{"compound": "In7Sn3", "space_group": "P63mc, hexagonal", "system": "cadmium replacing indium (6-fold site), 1-in-28 replacement", "method": "HSE06", "electronic density of states near the Fermi level (within about 0.4 eV) [states/eV per atom]": 0.462}
{"compound": "MgCu9In2", "space_group": "C2/m, monoclinic", "method": "BEEF-vdW", "electronic density of states near the Fermi level (within about 0.4 eV) [states/eV per atom]": 0.365}
{"compound": "YbPtGe", "space_group": "Pnma, orthorhombic", "method": "TM", "electronic density of states near the Fermi level (within about 0.4 eV) [states/eV per atom]": 0.473}
{"compound": "HfRhPdSn", "space_group": "F-43m, cubic", "system": "neutral antisite tin on the rhodium sublattice, cell size N_atoms = 32", "method": "PBEsol", "electronic density of states near the Fermi level (within about 0.4 eV) [states/eV per atom]": 0.496}